Hf3Fe2Cu (P4/mmm), neutral Cu-on-Fe antisite, 24-atom cell
functional: DFT-r2SCAN
remark: doubtful: the cells may be in different spin or electronic states, so their differences needn't come from the stated change
density of electronic states g(E) within roughly 0.4 eV on either side of the Fermi level: 0.680 states/eV per atom

W₄Ir₄MnCo₇ (Cm, no. 8), two solute atoms near each other
functional: DFT-r2SCAN
remark: doubtful
density of electronic states g(E) within roughly 0.4 eV on either side of the Fermi level: 0.601 states/eV per atom
spin polarization around the Fermi energy: 1.78 %
cell spin magnetic moment: 13.75 Bohr magnetons
largest local spin magnetic moment μ_spin: 3.181 Bohr magnetons

Y₄GaN₃ (P6₃/mmc, no. 194), neutral Ga on the Y site (GaY) (6-fold site), supercell size: 48 atoms
functional: r2SCAN+D3(BJ)
density of electronic states g(E) within roughly 0.4 eV on either side of the Fermi level: 0.246 states/eV per atom

1T-SiTe2 (P-3m1), Mn substituting for Si, 1 in 9
functional: DFT-r2SCAN
remark: doubtful
density of electronic states g(E) within roughly 0.4 eV on either side of the Fermi level: 0.325 states/eV per atom
cell spin magnetic moment: 2.643 Bohr magnetons

Ta₂Si₃Ge (Amm2, no. 38)
functional: SCAN+rVV10
density of electronic states g(E) within roughly 0.4 eV on either side of the Fermi level: 0.269 states/eV per atom

L12 CrNi3 (Pm-3m), Mo substituting for Cr, 1 in 8
functional: optB88-vdW
density of electronic states g(E) within roughly 0.4 eV on either side of the Fermi level: 1.175 states/eV per atom
spin polarization around the Fermi energy: 62.86 %
cell spin magnetic moment: 16.8 Bohr magnetons
largest local spin magnetic moment μ_spin: 2.357 Bohr magnetons

Ta3Nb4 (I4/mmm), Zr substituting for Ta (site 1 of 2), 1 in 15
functional: BEEF-vdW
density of electronic states g(E) within roughly 0.4 eV on either side of the Fermi level: 1.451 states/eV per atom

Ta2Mo3 (I4/mmm), neutral Mo vacancy (8-fold site), 25-atom cell
functional: DFT-HSE06
density of electronic states g(E) within roughly 0.4 eV on either side of the Fermi level: 0.475 states/eV per atom

Hf3TaSe8 (P-3m1), neutral Ta-on-Hf antisite (site 2 of 2), 36-atom cell
functional: optB88-vdW
density of electronic states g(E) within roughly 0.4 eV on either side of the Fermi level: 0.328 states/eV per atom

Hf4S3Se3Te2 (P1), neutral S vacancy (site 3 of 3), 24-atom cell
functional: r2SCAN+D3(BJ)
density of electronic states g(E) within roughly 0.4 eV on either side of the Fermi level: 0.303 states/eV per atom

Mg₄LaCu (P6̄2m, no. 189), neutral La vacancy (VLa), supercell size: 54 atoms
functional: HSEsol
density of electronic states g(E) within roughly 0.4 eV on either side of the Fermi level: 0.525 states/eV per atom

Rh₂ZnB (P2₁/m, no. 11), neutral Rh on the Zn site (RhZn), supercell size: 32 atoms
functional: r2SCAN+SOC
density of electronic states g(E) within roughly 0.4 eV on either side of the Fermi level: 0.431 states/eV per atom

W₂Pt₃Pd (Pmm2, no. 25), neutral interstitial O (Oᵢ), supercell size: 36 atoms
functional: r2SCAN+D3(BJ)
density of electronic states g(E) within roughly 0.4 eV on either side of the Fermi level: 0.498 states/eV per atom

Co4AsSb3 (Pmm2), Bi substituting for As, 1 in 4
functional: DFT-r2SCAN
density of electronic states g(E) within roughly 0.4 eV on either side of the Fermi level: 0.670 states/eV per atom

SrNiO₃ (R3̄m, no. 166)
functional: DFT-r2SCAN
density of electronic states g(E) within roughly 0.4 eV on either side of the Fermi level: 0.852 states/eV per atom
spin polarization around the Fermi energy: -44.33 %
largest local spin magnetic moment μ_spin: 0.814 Bohr magnetons

Mg₂ScCu (P4mm, no. 99), neutral Cu on the Sc site (CuSc), supercell size: 32 atoms
functional: OFR2
density of electronic states g(E) within roughly 0.4 eV on either side of the Fermi level: 0.575 states/eV per atom

MoAl₁₂ (Im3̄, no. 204), Ni at the Al position (NiAl), doped with 4.17% nickel
functional: DFT-r2SCAN
density of electronic states g(E) within roughly 0.4 eV on either side of the Fermi level: 0.437 states/eV per atom

TiMoSe3Te (P3m1)
functional: r2SCAN+D3(BJ)
density of electronic states g(E) within roughly 0.4 eV on either side of the Fermi level: 0.353 states/eV per atom

Y6Ir3Co2NiZn3 (Imm2)
functional: DFT-r2SCAN
density of electronic states g(E) within roughly 0.4 eV on either side of the Fermi level: 0.634 states/eV per atom
energy relative to the composition-weighted average of Y₂IrCoZn and Y₂IrNiZn in their Imm2 forms: 1.583 meV atom⁻¹

TaPd (P4/nmm), Pt substituting for Pd, 1 in 16
functional: DFT-r2SCAN
density of electronic states g(E) within roughly 0.4 eV on either side of the Fermi level: 0.550 states/eV per atom

NbO (Pm3̄m, no. 221)
functional: PBEsol+U
density of electronic states g(E) within roughly 0.4 eV on either side of the Fermi level: 0.412 states/eV per atom

Ba₃Sc₂ZrO₉ (P3̄m1, no. 164), neutral O vacancy (VO) (next to 2 Sc), supercell size: 30 atoms
functional: DFT-PBEsol
density of electronic states g(E) within roughly 0.4 eV on either side of the Fermi level: 0.610 states/eV per atom

LaNiO3 (R-3c), Pd substituting for Ni, 1 in 8
functional: DFT-r2SCAN
density of electronic states g(E) within roughly 0.4 eV on either side of the Fermi level: 0.281 states/eV per atom

MgPd₄Sn₂ (R3̄m, no. 166), Ni at the Pd position (NiPd) (5-fold site), sublattice concentration 1/16
functional: r2SCAN+rVV10
density of electronic states g(E) within roughly 0.4 eV on either side of the Fermi level: 0.458 states/eV per atom